Simulation summary

MACE-MPA-0 (machine-learned potential) run on inverse perovskite OSnSr₃, +1.2% biaxial strain parallel to (001) finished: E_strain = 2.332 meV/atom, mean in-plane normal stress in the tension-positive convention = 1.106 GPa
DFT (PBEsol) run on Ge₃Si₂Sn (space group Cm), -2% biaxial strain parallel to (001) finished: E_strain = 8.552 meV/atom, mean in-plane normal stress in the tension-positive convention = -2.990 GPa